Simulation summary

Task: estimate the DFT-PBE result for neutral O_i in B1 tantalum monocarbide (32-atom cell, Ta-rich).
Answer: formation energy 2.16 eV

Task: estimate the HSE06+D3(BJ) result for Pb_Ga (site 2 of 3) in ordered Ga1.5Al0.5S3 (space group R3) (1 in 9).
Answer: calculated gap between filled and empty levels 0.100 eV and largest spin moment on one atom 0.169 μB

Q: What does HSE06@PBE give for a (100) slab of ordered ZnSe0.5Te0.5 (space group Pmn21) (4.1 Å film)?
A: The calculated band gap is 3.62 eV.
Measurements on bulk ZnSe0.5Te0.5 (alloy, F-43m) find a band gap of 2.12 eV.

Task: estimate the DFT-PBEsol result for a sheet of GeSi3H (with F for the outermost H).
Answer: calculated smallest direct gap 0.454 eV

Task: estimate the DFT-PBEsol result for the (10-10) surface of SnGe (space group P-3m1) (7.4 Å film, hydrogen-capped).
Answer: work function 4.26 eV

Q: What does DFT (LDA) give for a (11-20) slab of InGaNAs (space group P3m1) (3.8 Å film)?
A: The ionization potential is 5.50 eV.

Q: What does DFT (r2SCAN) give for a (110) slab of elpasolite dipotassium sodium hexafluoroaluminate (8.6 Å film)?
A: The ionization potential is 7.90 eV.

Task: estimate the DFT (LDA) result for a 2D sheet of ordered WS0.25Se1.75 (space group Cm) (1 layer).
Answer: calculated smallest direct gap 1.630 eV